the gas-phase dissociation WO2H2⁺ → WO2H + H⁺ was studied in ωB97M-V//ωB97X-D3(BJ) (remark: not checked against measurements), where its energy of dissociation at 0 K equals 5.17 eV.

the neutral loss of SeOBr from rearranged gaseous SeO2Br⁺ yielding O⁺ was studied in ωB97M-V//ωB97X-D3(BJ) (remark: not checked against measurements), where its energy of dissociation at 0 K equals 7.21 eV.

the gas-phase dissociation IrMeCl3⁻ → IrCl3⁻ + CH3 was studied in ωB97M-V//ωB97X-D3(BJ) (remark: not checked against measurements; a ground state's spin is unsure), where its energy of dissociation at 0 K equals 2.17 eV.

the gas-phase fragmentation [Pd(PF3)2]⁺ → [Pd(PF3)]⁺ + PF3 was studied in ωB97M-V//ωB97X-D3(BJ) (remark: not checked against measurements), where its energy of dissociation at 0 K equals 1.22 eV.

Within ωB97M-V//ωB97X-D3(BJ), the reaction CoCl2(OH2)⁺(g) → CoCl(OH2)⁺(g) + Cl(g) (remark: not checked against measurements) is found to have an energy of dissociation at 0 K of 1.72 eV.

Within ωB97M-V//ωB97X-D3(BJ), the gas-phase dissociation nBu⁻ → nPr + CH2⁻ (parent molecule: butyl radical) (remark: not checked against measurements; the ion is at best metastable) is found to have an energy of dissociation at 0 K of 3.52 eV.

the separation of the isolated, weakly bound cluster anion CH2FCHF2⁻ into CHF2CHF and H⁻ (parent molecule: 1,1,2-trifluoroethane) was studied in ωB97M-V//ωB97X-D3(BJ) (remark: not checked against measurements; the ion is at best metastable), where its energy of dissociation at 0 K equals 3.04 eV.

Within ωB97M-V//ωB97X-D3(BJ), the gas-phase dissociation SiMe2(NHMe)⁺ → SiMe(NHMe) + CH3⁺ (remark: not checked against measurements) is found to have an energy of dissociation at 0 K of 6.25 eV.

Within ωB97M-V//ωB97X-D3(BJ), the gas-phase dissociation NbCl4(NHMe)⁻ → NbCl4⁻ + NHMe (remark: not checked against measurements) is found to have an energy of dissociation at 0 K of 2.81 eV.

the gas-phase unimolecular decomposition of the RuFCl cation to RuCl + F⁺ was studied in ωB97M-V//ωB97X-D3(BJ) (remark: not checked against measurements), where its energy of dissociation at 0 K equals 12.05 eV.

O⁻ formation from gas-phase MoOCl(NH2)⁻ by neutral loss of MoCl(NH2) was studied in ωB97M-V//ωB97X-D3(BJ) (remark: not checked against measurements), where its energy of dissociation at 0 K equals 6.52 eV.

the gas-phase dissociation NiCl(OH)⁺ → Ni(OH) + Cl⁺ was studied in ωB97M-V//ωB97X-D3(BJ) (remark: not checked against measurements), where its energy of dissociation at 0 K equals 6.27 eV.

Within ωB97M-V//ωB97X-D3(BJ), PdBr2⁻(g) → PdBr⁻(g) + Br(g) (remark: not checked against measurements) is found to have an energy of dissociation at 0 K of 3.81 eV.

Within ωB97M-V//ωB97X-D3(BJ), the reaction Fe(NO)2⁺(g) → Fe(NO)(g) + NO⁺(g) (remark: not checked against measurements; unsure, as CCSD(T) disagrees; spin-contaminated; a ground state's spin is unsure) is found to have an energy of dissociation at 0 K of 3.69 eV.

Within ωB97M-V//ωB97X-D3(BJ), the gas-phase dissociation SiEt2Cl2⁻ → SiEtCl2 + C2H5⁻ (remark: not checked against measurements; the ion is at best metastable) is found to have an energy of dissociation at 0 K of 3.99 eV.

the gas-phase dissociation ZnCl2(NMe3)⁺ (in loosely held pieces) → ZnCl(NMe3)⁺ + Cl was studied in ωB97M-V//ωB97X-D3(BJ) (remark: not checked against measurements), where its energy of dissociation at 0 K equals 1.95 eV.

F⁻ formation from gas-phase CFBrI2⁻ by neutral loss of CBrI2 was studied in ωB97M-V//ωB97X-D3(BJ) (remark: not checked against measurements), where its energy of dissociation at 0 K equals 2.78 eV.

Within ωB97M-V//ωB97X-D3(BJ), the reaction ZrF(NH2)⁺(g) → ZrF(g) + NH2⁺(g) (remark: not checked against measurements; a ground state's spin is unsure) is found to have an energy of dissociation at 0 K of 8.89 eV.

BHF⁻(g) → BH⁻(g) + F(g) was studied in ωB97M-V//ωB97X-D3(BJ) (remark: not checked against measurements), where its energy of dissociation at 0 K equals 6.53 eV.

Cl⁻ formation from gas-phase InCl2(OCH2CF3)⁻ by neutral loss of InCl(OCH2CF3) was studied in ωB97M-V//ωB97X-D3(BJ) (remark: not checked against measurements), where its energy of dissociation at 0 K equals 2.56 eV.

NbOBr3⁻(g) → NbBr3⁻(g) + O(g) was studied in ωB97M-V//ωB97X-D3(BJ) (remark: not checked against measurements; unsure, as CCSD(T) disagrees), where its energy of dissociation at 0 K equals 7.43 eV.

Within ωB97M-V//ωB97X-D3(BJ), the gas-phase dissociation GeEtCl⁻ → GeCl + C2H5⁻ (remark: not checked against measurements) is found to have an energy of dissociation at 0 K of 3.80 eV.

the gas-phase dissociation HfCp(NH2)⁺ → Hf(NH2) + Cp⁺ was studied in ωB97M-V//ωB97X-D3(BJ) (remark: not checked against measurements), where its energy of dissociation at 0 K equals 6.62 eV.

Within ωB97M-V//ωB97X-D3(BJ), the gas-phase dissociation Zn(OAc)⁺ → Zn + OAc⁺ (rearranged) (remark: not checked against measurements) is found to have an energy of dissociation at 0 K of 1.75 eV.

Within ωB97M-V//ωB97X-D3(BJ), the gas-phase dissociation PCl2(NHMe)⁻ (in loosely held pieces) → PCl(NHMe)⁻ + Cl (remark: not checked against measurements) is found to have an energy of dissociation at 0 K of 3.30 eV.

the gas-phase dissociation Si(CH2Ph)Cl3⁻ → SiCl3⁻ + CH2Ph was studied in ωB97M-V//ωB97X-D3(BJ) (remark: not checked against measurements), where its energy of dissociation at 0 K equals 0.92 eV.

the gas-phase dissociation Mo(iPrCp)2H2⁺ → Mo(iPrCp)H2 + iPrCp⁺ (rearranged) was studied in ωB97M-V//ωB97X-D3(BJ) (remark: not checked against measurements), where its energy of dissociation at 0 K equals 6.08 eV.

Within ωB97M-V//ωB97X-D3(BJ), the gas-phase dissociation MnMe(CO)3⁻ → MnMe(CO)2⁻ + CO (remark: not checked against measurements; the double hybrid and the other functionals disagree; spin-contaminated) is found to have an energy of dissociation at 0 K of 0.89 eV.

Within ωB97M-V//ωB97X-D3(BJ), the gas-phase dissociation TaCl4(OSiMe3)⁻ → TaCl4⁻ + OSiMe3 (remark: not checked against measurements; a ground state's spin is unsure) is found to have an energy of dissociation at 0 K of 5.19 eV.

the gas-phase dissociation ZnMeF⁺ → ZnF⁺ + CH3 was studied in ωB97M-V//ωB97X-D3(BJ) (remark: not checked against measurements), where its energy of dissociation at 0 K equals 1.98 eV.

the gas-phase dissociation WClBr4⁻ → WBr4 + Cl⁻ was studied in ωB97M-V//ωB97X-D3(BJ) (remark: not checked against measurements; far from the other functionals), where its energy of dissociation at 0 K equals 2.67 eV.

the gas-phase unimolecular decomposition of the CH2FCF2 cation to C2HF3 + H⁺ (parent molecule: 1,1,2-trifluoroethyl radical) was studied in ωB97M-V//ωB97X-D3(BJ) (remark: not checked against measurements), where its energy of dissociation at 0 K equals 7.06 eV.